Calculated properties

DFT (r2SCAN) predicts that a neutral iridium monovacancy (site 3 of 4) in Nb2CrIr9 intermetallic in P4/mmm (48 atoms per supercell) has a mean density of states in a window of roughly ±0.4 eV centred on E_F of 0.642 states/eV per atom, a spin polarisation near the Fermi level of 26.77 %, a M_tot per cell of 6.345 Bohr magnetons and a largest local spin magnetic moment μ_spin of 2.522 Bohr magnetons.
N12 predicts that a neutral Mn vacancy in Na2MnSnO4 in P2/m (32-atom cell) has a mean density of states in a window of roughly ±0.4 eV centred on E_F of 0.103 states/eV per atom, a spin polarisation near the Fermi level of 24.51 %, a M_tot per cell of 12.79 Bohr magnetons and a largest local spin magnetic moment μ_spin of 4.233 Bohr magnetons.
DFT (r2SCAN) gives hafnium incorporated on the plutonium sublattice in plutonium hydride PuH3 in P63/mmc (1 of 6 replaced) a mean density of states in a window of roughly ±0.4 eV centred on E_F of 0.438 states/eV per atom, a spin polarisation near the Fermi level of 84.61 %, a M_tot per cell of 25.41 Bohr magnetons and a largest local spin magnetic moment μ_spin of 4.253 Bohr magnetons.
DFT-PBEsol predicts that antimony incorporated on the germanium sublattice in magnesium platinum aluminum germanide Mg3PtAl3Ge2 in P-62m (1 of 6 replaced) has a mean density of states in a window of roughly ±0.4 eV centred on E_F of 0.188 states/eV per atom.
DFT (LDA) predicts that titanium incorporated on the tantalum sublattice in AlB2-type TaB2 in P6/mmm (1 of 8 replaced) has a mean density of states in a window of roughly ±0.4 eV centred on E_F of 0.305 states/eV per atom.
r2SCAN+D3(BJ) predicts that a neutral iridium monovacancy (next to 11 Ir and 1 Pt) in Ir8Pt intermetallic in I4/mmm (27 atoms per supercell) has a mean density of states in a window of roughly ±0.4 eV centred on E_F of 0.953 states/eV per atom.
DFT-PBEsol predicts that manganese incorporated on the cobalt sublattice (12-fold site) in cobalt aluminum silicide Co4Al5Si in P-1 (1 of 12 replaced) has a mean density of states in a window of roughly ±0.4 eV centred on E_F of 0.591 states/eV per atom, a spin polarisation near the Fermi level of -4.85 %, a M_tot per cell of 2.248 Bohr magnetons and a largest local spin magnetic moment μ_spin of 1.998 Bohr magnetons.
DFT (r2SCAN) gives zirconium incorporated on the titanium sublattice in TiClI2 in Ama2 (1 of 8 replaced) (remark: doubtful: the cells may differ in a second way, such as a distortion that only some of them made, so their differences needn't come from the stated change) a mean density of states in a window of roughly ±0.4 eV centred on E_F of 0.374 states/eV per atom, a spin polarisation near the Fermi level of 68.15 % and a largest local spin magnetic moment μ_spin of 1.004 Bohr magnetons.
DFT-PBEsol gives Sc2FeCo3 in P63/mmc a mean density of states in a window of roughly ±0.4 eV centred on E_F of 1.123 states/eV per atom, a spin polarisation near the Fermi level of -29.27 %, a Voigt–Reuss–Hill shear modulus of 56.26 GPa, an E_VRH of 149.4 GPa, a C11 of 223.9 GPa and a C12 of 113.5 GPa.
HSE06+D3(BJ) predicts that a neutral zirconium monovacancy (site 3 of 3) in Zr3TiSeTe7 in P3m1 (36 atoms per supercell) has a mean density of states in a window of roughly ±0.4 eV centred on E_F of 0.254 states/eV per atom.
r2SCAN+SOC predicts that a neutral aluminum monovacancy (next to 8 Al, 2 Mo and 2 Ti) in TiWMoAl9 intermetallic in Fmm2 (36 atoms per supercell) has a mean density of states in a window of roughly ±0.4 eV centred on E_F of 0.243 states/eV per atom.
DFT (LDA) gives aluminum incorporated on the gallium sublattice (site 3 of 3) in Sr2Ga3 intermetallic in C2/c (1 of 18 replaced) a mean density of states in a window of roughly ±0.4 eV centred on E_F of 0.592 states/eV per atom.
hybrid DFT (HSE06) gives a neutral palladium monovacancy (site 1 of 3) in Pd5CuSn2 intermetallic in Pbam (32 atoms per supercell) a mean density of states in a window of roughly ±0.4 eV centred on E_F of 0.298 states/eV per atom.
DFT (r2SCAN) gives a neutral selenium-on-tantalum antisite (next to 6 Se) in TaWSe3Te in P3m1 (36 atoms per supercell) (remark: doubtful: the cells may differ in a second way, such as a distortion that only some of them made, so their differences needn't come from the stated change) a mean density of states in a window of roughly ±0.4 eV centred on E_F of 0.217 states/eV per atom.
DFT (r2SCAN) predicts that antimony incorporated on the indium sublattice (site 2 of 2) in ordered In0.75Al0.25As in R-3m (1 of 12 replaced) has a mean density of states in a window of roughly ±0.4 eV centred on E_F of 0.424 states/eV per atom.
SG4 gives Sr2Au3Al6 intermetallic in P-62m a mean density of states in a window of roughly ±0.4 eV centred on E_F of 0.431 states/eV per atom.
r2SCAN+D3(BJ) gives bismuth incorporated on the selenium sublattice in Ta2CrS5Se in Cm (1 of 4 replaced) a mean density of states in a window of roughly ±0.4 eV centred on E_F of 0.288 states/eV per atom, a M_tot per cell of 7.01 Bohr magnetons and a largest local spin magnetic moment μ_spin of 2.483 Bohr magnetons.
DFT-PBEsol gives a neutral N vacancy in TiV2N in P4/nmm (32-atom cell) a mean density of states in a window of roughly ±0.4 eV centred on E_F of 0.893 states/eV per atom.
DFT (r2SCAN) gives bismuth incorporated on the antimony sublattice in gold silver indium antimonide Au7AgIn2Sb2 in I4/mmm (1 of 4 replaced) a mean density of states in a window of roughly ±0.4 eV centred on E_F of 0.396 states/eV per atom.
DFT (r2SCAN) gives a neutral Ni-on-Ca antisite in CaNiSi3 in I4mm (25-atom cell) a mean density of states in a window of roughly ±0.4 eV centred on E_F of 0.320 states/eV per atom.
DFT (LDA) gives Hf2Pd intermetallic in Fd-3m a mean density of states in a window of roughly ±0.4 eV centred on E_F of 1.119 states/eV per atom.
AM05 gives a neutral copper monovacancy (13-fold site) in TaCu3 intermetallic in P4/mmm (32 atoms per supercell) a mean density of states in a window of roughly ±0.4 eV centred on E_F of 0.616 states/eV per atom.
DFT (r2SCAN) predicts that a neutral aluminum-on-iron antisite in Fe2Al3 intermetallic in I4/mmm (25 atoms per supercell) has a mean density of states in a window of roughly ±0.4 eV centred on E_F of 0.462 states/eV per atom, a spin polarisation near the Fermi level of -9.74 %, a M_tot per cell of 1.523 Bohr magnetons and a largest local spin magnetic moment μ_spin of 0.776 Bohr magnetons.
HISS predicts that a neutral indium monovacancy (site 5 of 5) in Sr3ScIn12 intermetallic in P4/mmm (32 atoms per supercell) has a mean density of states in a window of roughly ±0.4 eV centred on E_F of 0.430 states/eV per atom.